Computed values

Formula & Symmetry & System & Theory & Remark & Result \\
\hline
monoclinic ZrO2 & P21/c & vacancy of O, charge +1, spin 1/2, on the O site with 3 Zr at a mean 2.09 Å, about C1 symmetry, nucleus: O with 3 Zr at 2.04 to 2.19 Å, 3.78 Å from the atom with the most spin & hybrid DFT (HSE06) & - & l = 1 component of the spin population in the atom's PAW sphere 0.004 electrons \\
tetragonal (P42/nmc) HfO2 with Sr on 3.12% of the cation sites and compensating vacancies on 1.56% of the O sites & - & clamped to the polar phase's (111) plane at +2% biaxial strain, in its own lowest orientation, one quasi-random Hf31SrO63 cell & DFT (LDA) & the same calculation in r2SCAN+rVV10 missed its lab check; the tetragonal cell is distorted, and is tetragonal only on average & energy above the polar Pca2_1 film 13.9 meV per formula unit \\
am-InGaZnO$_4$ & - & O atom (bonded to 2 Ga and 1 Zn; 3.03 Å from the defect) at an O vacancy (charge 0; the missing O was bonded to 1 Ga and 2 Zn; nearest metals Zn at 1.6 Å, Ga at 1.7 Å, Zn at 1.8 Å, Zn at 2.7 Å and Zn at 3.3 Å) & DFT (r2SCAN) & not checked against measurements; a learned potential made the glass; with the core hole its sign may differ & initial-state O 1s core-level binding energy shift relative to the O average in the defect-free film 0.02 eV; initial-state contribution to the O 1s binding energy shift, referenced to the same atom with no defect present 0.13 eV \\
am-In$_2$O$_3$ & - & O atom (bonded to 5 In; to 4 In without the defect; 2.83 Å from the defect) at an O vacancy (charge +2; the missing O was bonded to 4 In; nearest metals In at 2.1 Å, In at 2.2 Å, In at 2.3 Å, In at 2.7 Å and In at 3.5 Å) & LAK on r²SCAN geometries & such values missed their lab check; a learned potential made the glass; the structure isn't a minimum in HSE06; includes a lasting rearrangement of the glass & oxygen-17 quadrupolar coupling C_Q -1.49 MHz \\
bare GaAs(110) & - & Si atom (in Cl3Si; bonded to 3 Cl, and to As of the surface) of reacted SiCl4 (split into Cl3Si (on As) and Cl (on Ga)), coverage 0.74 per nm² & HSE06 ΔSCF on r²SCAN+rVV10 geometries & its lab check passed, but had no case like this; other products may be lower & Si 2p3/2 core-electron binding energy (CEBE) from the adsorbate-free substrate's vacuum level on a scale anchored to one measured line 107.90 eV \\
gaseous OsBr4 & - & name: osmium tetrabromide & CCSD(T)//ωB97X-D3(BJ) & not checked against measurements; a ground state's spin is unsure & ionization energy without geometry relaxation 8.69 eV; IE_ad 8.72 eV; VEA 2.53 eV; adiabatic electron affinity (AEA) 3.69 eV \\
AlMe2Cl adsorbed on fluorinated anatase TiO2(001), with 4.7 terminal F per nm² & - & coverage 0.78 per nm², intact & r²SCAN+rVV10 & the real surface's reconstruction is left out & surface deformation energy 1.30 eV; deformation energy of the adsorbate 0.80 eV; adsorbate-surface interaction energy E$_{int}$ at the adsorbed geometry -3.75 eV; nonlocal correlation contribution to the adsorption energy (dispersion) -0.35 eV \\
the gas-phase abstraction RuCl4 + SiCl3 → RuCl3 + SiCl4 & - & - & r²SCAN-D4//ωB97X-D3(BJ) & the same calculation in ωB97M-V missed its lab check on transition metals' reaction enthalpies; a ground state's spin is unsure & heat of reaction ΔH at 298 K -191.8 kJ mol⁻¹ \\
a-In–Ga–Zn–O with cation ratio In:Ga:Zn = 3:1:2 & - & O atom (bonded to 2 In and 2 Zn; 3.08 Å from the defect) at an O vacancy (charge 0; the missing O was bonded to 1 In, 1 Ga and 2 Zn; nearest metals Ga at 1.8 Å, Zn at 1.9 Å, Zn at 2.4 Å, In at 2.5 Å and In at 3.4 Å) & DFT (r2SCAN) & not checked against measurements; a learned potential made the glass; with the core hole its sign may differ & initial-state O 1s core-level binding energy shift relative to the O average in the defect-free film 0.32 eV; initial-state contribution to the O 1s binding energy shift, referenced to the same atom with no defect present -0.16 eV \\
c-BN & - & W-for-B substitution (W$_{B}$) & DD-RSH-CAM & - & maximum stable charge state, q$_{max}$ 3 e; lowest stable charge state -1 e \\
amorphous indium gallium oxide with an atomic In:Ga ratio of 1:1 & - & In atom (bonded to 5 O; 3.71 Å from the defect) at an O vacancy (charge +2; the missing O was bonded to 1 In and 2 Ga; nearest metals Ga at 1.7 Å, Ga at 1.8 Å, In at 2.1 Å, Ga at 3.0 Å and Ga at 3.2 Å) & LAK on r²SCAN geometries & such values missed their lab check, which had only other elements; a learned potential made the glass & ¹¹⁵In quadrupolar coupling constant C_Q 268 MHz \\
CH$_3$Cl on Si-terminated MnP-type RhSi(011), axes b < a < c & - & - & detailed balance with unit sticking on r²SCAN+rVV10//rev-vdW-DF2 & the same calculation in rev-vdW-DF2 missed its lab check on binding energies & base-10 logarithm of the desorption rate constant in s⁻¹ at 200 °C 9.9; base-10 logarithm of the desorption rate constant in s⁻¹ at 300 °C 10.6; base-10 logarithm of the desorption rate constant in s⁻¹ at 400 °C 11.1 \\
bare Ru(0001) & - & Ru atom (bonded to 10 C) of intact adsorbed Ru(EtCp)2, coverage 0.99 per nm² & r²SCAN ΔSCF on r²SCAN+rVV10 geometries & its lab check passed, but had no case like this; at best metastable, as a reacted form is lower; less sure for a transition metal in a compound & Ru 3d5/2 initial-state shift vs. the substrate line -0.47 eV \\
[WO$_2$(C$_3$H$_2$O$_4$)(OH)(H$_2$O)]⁻ anion in water & - & octahedral, singlet, ligand bound by 2 carboxyl O; ligand, in any protonation state: malonate & ωB97M-V/SMD//B3LYP-D4 with 12 explicit outer waters & - & Σq_IAO(outer H2O) -0.10 e \\
clean Cu(111) surface & - & reaction Ru(EtCp)2 → C14H17Ru* + H* (by C-H scission; Ru(EtCp)2 = bis(ethylcyclopentadienyl)ruthenium) at a full inhibitor layer of benzenethiol (bound by PhSH → C6H5S* + ½ H2; 5.4 per nm²), less one molecule per cell,, A = 1.48 nm² per cell & r²SCAN+rVV10 & not checked against measurements; an unconfirmed saddle; the inhibitors move aside, over an unknown barrier & transition-state energy relative to the separated reactants 2.13 eV; activation barrier relative to the adsorbed state 2.74 eV; ΔE$_{TS}$ = E$_{TS}$(with inhibitor) − E$_{TS}$(without inhibitor), best site on each surface 2.17 eV \\
otherwise clean Ge(001)-2×1 with its in-plane lattice constant strained by −1.5% & - & reaction BH2* → BH* + H* (decomposition of an adsorbed fragment; the group's H moves to a surface Ge atom that is three or more bonds from its site, and its B atom bonds to a surface Ge atom that is two bonds from its site) at the two atoms of one dimer (Ge-BH2 and Ge-H), A = 2.48 nm² per surface cell & rev-vdW-DF2//r²SCAN+rVV10 & not checked against measurements; the surface rearranged as it relaxed & ΔE$_r$ to the product at the lowest-energy site found 0.77 eV \\